Computed values

4H-silicon carbide, substitutional selenium impurity at the carbon site (Se_C), 4H polytype, charge +1, spin 1/2, on the hexagonal site of C, about Cs symmetry, nucleus: Si with 3 C at 1.84 Å and 1 Se at 2.35 Å, with the most spin by HSE06 (remark: the isotropic part lacks core polarization) → ²⁹Si isotropic hyperfine coupling constant -63.6 MHz, b(²⁹Si) (A∥ = a + 2b) -33.2 MHz
β-silicon nitride [P6₃/m], substitutional osmium impurity at the silicon site (Os_Si), charge +1, spin 1/2, about Cs symmetry, nucleus: Si with 4 N at 1.71 to 1.73 Å, 3.02 Å from the atom with the most spin, mean of 2 alike by HSE06 (remark: the isotropic part lacks core polarization) → ²⁹Si isotropic hyperfine coupling constant 4.43 MHz, b(²⁹Si) (A∥ = a + 2b) -0.60 MHz
diamond cubic Si [Fd-3m], Sn on Si's site next to interstitial Co, charge +1, spin 1, about C2v symmetry, nucleus: Si with 4 Si at 2.35 to 2.36 Å, 4.48 Å from the atom with the most spin, mean of 2 alike by HSE06 (remark: the isotropic part lacks core polarization) → ²⁹Si isotropic hyperfine coupling constant -3.59 MHz, b(²⁹Si) (A∥ = a + 2b) -0.44 MHz
α-quartz silica, potassium interstitial defect adjacent to a substitutional carbon impurity at the oxygen site (Kᵢ–C_O), charge +1, spin 1, about C1 symmetry, nucleus: Si with 3 O at 1.61 to 1.63 Å and 1 C at 1.82 Å, 1.82 Å from the atom with the most spin by r2SCAN on HSE06 geometries (remark: the isotropic part lacks core polarization) → ²⁹Si isotropic hyperfine coupling constant 38.5 MHz, b(²⁹Si) (A∥ = a + 2b) 1.84 MHz